(10-10) 180° domain wall in R3c LiNbO3, the X wall, at -2% biaxial strain across the polar axis; r²SCAN+rVV10 (remark: not checked against measurements); ΔP between the adjacent domains 174.6 μC/cm²; dilatation normal to the domain wall 1 pm; largest Bloch-like polar displacement in the wall 0.000 Å
(100)-oriented 180° domain boundary in polar orthorhombic HfO2, space group Pca2_1, with the tetragonal pattern kept and the polar layers shifted by half a cell, strained across the polar axis by 0% along a and -3% along b; r²SCAN (remark: not checked against measurements); polarization step across the wall, oxygen staying in its cation tetrahedron 114.9 μC/cm²
the 180° domain wall on (31-40) in wurtzite CuI, an IDB* with a kink every 3½ cells, whose step moves those kinks, at -3% biaxial strain across the polar axis; r²SCAN (remark: not checked against measurements); ΔP between the adjacent domains 57.2 μC/cm²
180° domain wall on the (21-30) plane in wurtzite AgI, an IDB* with a kink every 2½ cells, whose step moves those kinks; PBEsol (remark: not checked against measurements); ΔP between the adjacent domains 44.3 μC/cm²
(100)-oriented 180° domain boundary in polar orthorhombic Hf0.5Zr0.5O2, space group Pca2_1, with the tetragonal pattern kept and the polar layers in register, cations ordered in planes that alternate along c, at -2% biaxial strain across the polar axis; r²SCAN+rVV10 (remark: not checked against measurements); polarization step across the wall, oxygen staying in its cation tetrahedron 120.7 μC/cm²; dilatation normal to the domain wall 0 pm
(010)-oriented 180° domain boundary in polar orthorhombic ZrO2, space group Pca2_1, with the tetragonal pattern reversed and the polar layers shifted by half a cell, strained across the polar axis by -3% along a and 0% along b; r²SCAN (remark: not checked against measurements); polarization step across the wall, oxygen staying in its cation tetrahedron 112.8 μC/cm²
180° domain wall on the (10-10) plane in wurtzite CuBr, the zigzag inversion boundary IDB*; PBEsol (remark: not checked against measurements); ΔP between the adjacent domains 60.4 μC/cm²